Simulation summary

Compound & Space group & Functional & Remark & E$_{form}$ [eV atom⁻¹] \\
\hline
intermetallic HfNb$_{2}$Rh$_{6}$Zn$_{3}$ & Immm & WC & doubtful: it includes the strain energy of another functional's geometry & -0.62 \\
Sc2PbSnO6 & R3 & r2SCAN meta-GGA & - & -2.65 \\